Simulation summary

| Compound | Case | Method | d(Mo–Cl) for the bond broken by the reaction [Å] | Molybdenum-chlorine bond order from Mayer analysis for the bond that the reaction breaks | d(In–C) for the bond broken by the reaction [Å] | Indium-carbon bond order from Mayer analysis for the bond that the reaction breaks | r(Mo–C) for the bond made in the reaction [Å] | Bond order (Mayer) of the Mo–C bond formed on going from reactants to products |
|---|---|---|---|---|---|---|---|---|
| initial complex of MoCl5 with In(CH3)3 on the gas-phase ligand-exchange pathway to Mo(CH3)Cl4 + In(CH3)2Cl | doublet | ωB97X-D3(BJ) | 2.33 | 0.96 | 2.17 | 1.01 | 3.93 | 0.00 |